Simulation summary

Within r2SCAN with semicore states, a Ga atom (bonded to 5 O at 1.85 to 2.26 Å) in underdense amorphous InGaZnO$_{4}$ of density 5.53 g/cm³ (quenched structure 8, no defects) (remark: such values missed their lab check; a learned potential made the glass) is found to have a gallium-71 quadrupolar coupling C_Q of 27.5 MHz.